| crystal | system | method | remark | electron affinity (from the bulk band edge, polarization's positive face) [eV] | electron affinity (from the bulk band edge, polarization's negative face) [eV] |
|---|---|---|---|---|---|
| a free-standing (001) film of 6 cation layers cut from polar orthorhombic (Pca21) ZrO2 | polar axis c, with 1 × (F⁻ added on the positive face and H⁺ added on the negative face) per 27 Å² cell | r2SCAN+rVV10 | not checked against measurements; sensitive to the arrangement of H; the k-mesh can miss a band edge | 2.21 | 2.43 |